Simulation summary

orthorhombic B<sub>2</sub>Co<sub>2</sub>GdRh (Cmmm) by DFT-r2SCAN -> V/N 11.6 Å^3/atom
monoclinic O<sub>4</sub>S<sub>2</sub>Zn<sub>2</sub> (Cc) by DFT-r2SCAN -> calculated energy band gap 4.12 eV
orthorhombic AsBiRh<sub>2</sub> (Pmn2<sub>1</sub>) by linear response in r2SCAN -> electron-phonon coupling constant λ (r2SCAN) 0.56
monoclinic LuNa<sub>3</sub>O<sub>5</sub>Ti (C2) by DFT-r2SCAN -> electronic contribution to the dielectric constant from r2SCAN 3.65